With HSE06 on r2SCAN geometries, we obtain for an O atom (bonded to 1 Ga and 2 Zn; 3.74 Å from the defect) at interstitial H (charge -1; as a hydroxyl; nearest metals Ga at 2.3 Å, Ga at 2.6 Å, In at 2.9 Å, Ga at 2.9 Å and Zn at 3.0 Å) in melt-quenched amorphous InGaZnO4 (quench rate 270 K/ps) (remark: such values missed their lab check; a learned potential made the glass; metals trap two of the electrons, and in HSE06 such forms are almost never as stable as charge +1; includes a lasting rearrangement of the glass) a quadrupole coupling C_Q of ¹⁷O of 5.09 MHz.